First-principles data

| Compound | Symmetry | System | Functional | Remark | Substitution energy E_sub [eV] |
|---|---|---|---|---|---|
| Ga3In3P2Sb4 | Cm | indium-site silicon (site 3 of 3), site fraction 1/9 | BEEF-vdW | doubtful: it includes the strain energy of another functional's geometry | 0.28 |